DFT results

Calculations on Cu<sub>2</sub>Ge<sub>2</sub>Sm in I4/mmm with DFT-r2SCAN yield a shortest Cu–Ge bond length of 2.43 Å and a shortest Sm–Ge bond length of 3.15 Å.
Calculations on AgCu<sub>2</sub>La in Cmcm with DFT-r2SCAN yield a minimum Cu–Cu interatomic distance of 2.39 Å, a shortest Cu–Ag bond length of 2.59 Å and a shortest La–Cu bond length of 3.12 Å.